Simulation summary

compound & space group & case & functional & energy relative to the unstrained cell [meV/atom] & uniaxial stress, positive in tension [GPa] \\
\hline
ordered InAs₀.₅P₀.₅ & #115 & uniaxial strain ε = +2% along [001] & GFN1-xTB (tight binding) & 1.320 & 0.780 \\